DFT results

Formula; Space group; System; Functional; Remark; Highest phonon wavenumber at q = 0 (without LO–TO splitting) [1/cm]
Ti2GaN; R-3m; -; HSE06 hybrid DFT; without LO-TO splitting; 616
RuAl₅; Pmmm; -; HSE06 hybrid DFT; without LO-TO splitting; 439
HfCoZn; Cmcm; +1.5% uniaxial strain along [100]; HSE06 hybrid DFT; without LO-TO splitting; 265
CsMg₄PAs₂; P4/mmm; -; DFT-LDA; without LO-TO splitting; 324
In₇PAs₆; R3m; at 8 GPa; r2SCAN meta-GGA; without LO-TO splitting; 357
La₂AsTe; R3̄m; -; DFT-LDA; without LO-TO splitting; 178
Ag₂Zn₂TeO₆; C2/m; at 4 GPa; DFT (PBEsol); without LO-TO splitting; 637
Mg₄CdZnO₆; P3̄m1; -; DFT (PBEsol); without LO-TO splitting; 643
Na₃As; P6₃/mmc; -; PET-OMAD-S (machine-learned potential); without LO-TO splitting; 207
Pd₃Al; Pm3̄m; keeping the Pd₃In lattice; HSE06 hybrid DFT; without LO-TO splitting; 177
Ga₄SnSb₂Te; I4̄2m; at 2 GPa; PET-OMat-S (machine-learned potential); without LO-TO splitting; 235
AgMn₂InTe₄; I4̄2m; under biaxial strain of -1.5% in the (001) plane; MACE-MPA-0+D3(BJ) (machine-learned potential); without LO-TO splitting; 188